{"formula": "TiMoP", "sg": "Pmn21", "case": "under biaxial strain of +2.4% in the (001) plane", "xc": "PBEsol", "electronic DOS in a window of about ±0.4 eV centered on the Fermi energy [states/eV per atom]": 0.595, "avg. in-plane stress (+ = tension) [GPa]": 8.681}
{"formula": "PbSi2", "sg": "P3m1", "xc": "r²SCAN", "electronic DOS in a window of about ±0.4 eV centered on the Fermi energy [states/eV per atom]": 0.156}